| formula | symmetry | method | result |
|---|---|---|---|
| C₁₂H₁₂Br₃N₂Sb | P1̄ | r2SCAN+rVV10 | elastic constant C11 44.6 GPa; elastic constant C12 28.9 GPa; elastic constant C13 3.4 GPa; elastic constant C22 39.7 GPa; elastic constant C23 6.9 GPa; elastic constant C33 14.2 GPa |
| Cl₄CrLi₂ | C2/c | r2SCAN+U | elastic constant C44 14.7 GPa; elastic constant C55 14.5 GPa; elastic constant C66 21.1 GPa; elastic constant C15 0.3 GPa; elastic constant C25 1.3 GPa; elastic constant C35 0.2 GPa |
| Cu2ZrSeS2 | C2/m | r²SCAN | elastic constant C46 2.3 GPa |
| Ge₂IrLaY | C2/m | r²SCAN | elastic constant C46 -4.5 GPa |
| Pt₂RhSn₄ | R3̄m | r²SCAN | elastic constant C11 175 GPa; elastic constant C12 114 GPa; elastic constant C13 87.6 GPa; elastic constant C33 208 GPa; elastic constant C44 53.8 GPa; elastic constant C14 2.1 GPa |
| F₆Rb₃V | C2/m | r2SCAN+U | elastic constant C44 0.4 GPa; elastic constant C55 18.2 GPa; elastic constant C66 2.2 GPa; elastic constant C15 5.7 GPa; elastic constant C25 -6.4 GPa; elastic constant C35 -7.7 GPa |
| BaLa₂N₄Nb | Cmcm | r²SCAN | elastic constant C44 24.0 GPa; elastic constant C55 55.1 GPa; elastic constant C66 33.1 GPa |
| BaCdOS | P63mc | r²SCAN | elastic constant C11 93.3 GPa; elastic constant C12 49.6 GPa; elastic constant C13 40.9 GPa; elastic constant C33 66.3 GPa; elastic constant C44 24.7 GPa |
| RbVO₂(SeO₄)·3H₂O | P2₁ | r²SCAN | elastic constant C11 120 GPa; elastic constant C12 12.6 GPa; elastic constant C13 22.5 GPa; elastic constant C22 39.7 GPa; elastic constant C23 17.8 GPa; elastic constant C33 43.6 GPa |
| Pb2VO2(SeO3)2Cl | P21 | r²SCAN | elastic constant C46 9.3 GPa |
| BBaBe₂F₃O₃ | P6₃ | r²SCAN | elastic constant C11 228 GPa; elastic constant C12 71.1 GPa; elastic constant C13 26.3 GPa; elastic constant C33 63.8 GPa; elastic constant C44 25.9 GPa |
| Mg₂O₆TaW | R3 | r2SCAN+U | elastic constant C11 305 GPa; elastic constant C12 136 GPa; elastic constant C13 132 GPa; elastic constant C33 267 GPa; elastic constant C44 107 GPa; elastic constant C14 -11.9 GPa |